With r²SCAN, we obtain for Be3ZnSe4 (P-43m) (at 2.5 GPa) a lowest optical-branch frequency at the BZ center (negative for an imaginary mode) of 106.1 1/cm.